We ran r2SCAN on interstitial B in Ni4B3 (C2/c) and found that its binding energy E_b of one inserted B atom is -0.87 eV, its V(host + one B atom) − V(host) is 6.8 Å^3 and its change in the cell's net magnetic moment due to a single boron interstitial is 0.00 μB. When B in an interstitial position in CrB-type ScSi is calculated with r2SCAN, the binding energy E_b of one inserted B atom is -1.50 eV, the V(host + one B atom) − V(host) is 6.7 Å^3 and the change in the cell's net magnetic moment due to a single boron interstitial is 0.00 μB. We ran r2SCAN on B in an interstitial position in FeB-type TiSi (Pnma) and found that its binding energy E_b of one inserted B atom is -1.32 eV, its V(host + one B atom) − V(host) is 6.5 Å^3 and its change in the cell's net magnetic moment due to a single boron interstitial is 0.00 μB. When B in an interstitial position in Zr6In2N (Fm-3m) is calculated with r2SCAN, the binding energy E_b of one inserted B atom is 1.91 eV, the V(host + one B atom) − V(host) is 10.4 Å^3 and the change in the cell's net magnetic moment due to a single boron interstitial is -7.96 μB. When interstitial B in Ta5Rh (C2/m) is calculated with r2SCAN, the binding energy E_b of one inserted B atom is -0.08 eV, the V(host + one B atom) − V(host) is 10.0 Å^3 and the change in the cell's net magnetic moment due to a single boron interstitial is 0.00 μB. When B in an interstitial position in thortveitite-type Sc2Ge2O7 (C2/m) is calculated with r2SCAN (remark: with the framework broken), the binding energy E_b of one inserted B atom is -1.69 eV. We ran r2SCAN on B in an interstitial position in α-NbO2 (I4_1/a) and found that its binding energy E_b of one inserted B atom is -1.58 eV, its V(host + one B atom) − V(host) is 7.3 Å^3 and its change in the cell's net magnetic moment due to a single boron interstitial is 2.99 μB. When B in an interstitial position in InGaN2 (Pmc2_1) is calculated with r2SCAN (remark: may include the filling of a band), the binding energy E_b of one inserted B atom is -2.82 eV. We ran r2SCAN+U on B in an interstitial position in Ba2HoCu2CoO7 (Pmmm) (remark: 4f moments left out) and found that its binding energy E_b of one inserted B atom is 3.97 eV, its V(host + one B atom) − V(host) is 37.1 Å^3 and its change in the cell's net magnetic moment due to a single boron interstitial is 1 μB. We ran r2SCAN+U on B in an interstitial position in BaLa8CoSi6O26 (P3) (remark: with the framework broken) and found that its binding energy E_b of one inserted B atom is -1.96 eV. When B in an interstitial position in GaTi3N2 (P6_3/mmc) is calculated with r2SCAN, the binding energy E_b of one inserted B atom is -0.87 eV, the V(host + one B atom) − V(host) is -0.4 Å^3 and the change in the cell's net magnetic moment due to a single boron interstitial is 0.00 μB. When B in an interstitial position in NbW5 (Cmmm) is calculated with r2SCAN, the binding energy E_b of one inserted B atom is -1.53 eV, the V(host + one B atom) − V(host) is 10.6 Å^3 and the change in the cell's net magnetic moment due to a single boron interstitial is 0.00 μB.